Calculated properties

| Crystal | Case | Theory | Remark | Result |
|---|---|---|---|---|
| gaseous Ru(CO)(PMe3) | name: carbonyl(trimethylphosphine)ruthenium | B2GP-PLYP-D3(BJ)//ωB97X-D3(BJ) | not checked against measurements; a ground state's spin is unsure; spin-contaminated | EA_vert 0.30 eV |
| gaseous BCl2I | name: dichloroiodoborane | ωB97M-V//ωB97X-D3(BJ) | not checked against measurements | EA_vert 0.19 eV; AEA 0.73 eV; E(neutral) − E(anion) at the anion's equilibrium geometry 1.76 eV |
| gaseous ScI2 | name: scandium diiodide | r²SCAN-D4//ωB97X-D3(BJ) | not checked against measurements; not a one-electron transition, so may not be a spectrum's first strong band; probably a little low, as the bonds to iodine come out too short | EA_vert 1.72 eV; E(neutral) − E(anion) at the anion's equilibrium geometry 1.74 eV |
| gaseous RuMeCl3 | name: trichloro(methyl)ruthenium | B2GP-PLYP-D3(BJ)//ωB97X-D3(BJ) | not checked against measurements; a ground state's spin is unsure; spin-contaminated | EA_vert 2.31 eV; AEA 3.05 eV; E(neutral) − E(anion) at the anion's equilibrium geometry 3.35 eV |
| gaseous FeH(CO)4 | name: tetracarbonylhydridoiron | B2GP-PLYP-D3(BJ)//ωB97X-D3(BJ) | not checked against measurements; the double hybrid and the other functionals disagree | EA_vert 3.20 eV; AEA 4.06 eV; E(neutral) − E(anion) at the anion's equilibrium geometry 4.53 eV |
| gaseous MoO2I2 | name: diiododioxomolybdenum | PBE0-D3(BJ)//ωB97X-D3(BJ) | not checked against measurements; probably a little low, as the bonds to iodine come out too short | EA_vert 2.32 eV; E(neutral) − E(anion) at the anion's equilibrium geometry 3.11 eV |
| gaseous TaF2Cl2 | name: dichlorodifluorotantalum | B2GP-PLYP-D3(BJ)//ωB97X-D3(BJ) | not checked against measurements; spin-contaminated | EA_vert 0.90 eV |
| gaseous (CF3)2CO | name: hexafluoroacetone | PBE0-D3(BJ)//ωB97X-D3(BJ) | not checked against measurements | EA_vert 0.67 eV; E(neutral) − E(anion) at the anion's equilibrium geometry 2.27 eV |
| gaseous WO | name: tungsten monoxide | ωB97M-V//ωB97X-D3(BJ) | not checked against measurements; includes a large, rough spin-orbit shift; a ground state's spin is unsure | EA_vert 0.90 eV; AEA 0.99 eV |
| gaseous Co(allyl)(CO)2 | name: (allyl)dicarbonylcobalt | PBE0-D3(BJ)//ωB97X-D3(BJ) | not checked against measurements | EA_vert 0.22 eV; E(neutral) − E(anion) at the anion's equilibrium geometry 1.91 eV |
| gaseous TaCl4I | name: tetrachloroiodotantalum | ωB97M-V//ωB97X-D3(BJ) | not checked against measurements; probably a little low, as the bonds to iodine come out too short | EA_vert 2.58 eV; E(neutral) − E(anion) at the anion's equilibrium geometry 3.17 eV |
| gaseous NiHI | name: hydridoiodonickel | B2GP-PLYP-D3(BJ)//ωB97X-D3(BJ) | not checked against measurements; probably a little low, as the bonds to iodine come out too short | EA_vert 2.95 eV; E(neutral) − E(anion) at the anion's equilibrium geometry 3.19 eV |
| gaseous IrF2 | name: iridium difluoride | PBE0-D3(BJ)//ωB97X-D3(BJ) | not checked against measurements; includes a large, rough spin-orbit shift | EA_vert 2.50 eV; E(neutral) − E(anion) at the anion's equilibrium geometry 2.65 eV |
| gaseous TeI4 | name: tellurium tetraiodide | r²SCAN-D4//ωB97X-D3(BJ) | not checked against measurements; probably a little low, as the bonds to iodine come out too short | EA_vert 2.47 eV; E(neutral) − E(anion) at the anion's equilibrium geometry 3.82 eV |
| gaseous MoO(acac) | name: (acetylacetonato)oxomolybdenum | ωB97M-V//ωB97X-D3(BJ) | not checked against measurements; a ground state's spin is unsure; spin-contaminated | EA_vert 0.80 eV; AEA 0.97 eV |
| gaseous SeI | name: selenium monoiodide | ωB97M-V//ωB97X-D3(BJ) | not checked against measurements; probably a little low, as the bonds to iodine come out too short | EA_vert 2.34 eV; E(neutral) − E(anion) at the anion's equilibrium geometry 2.47 eV |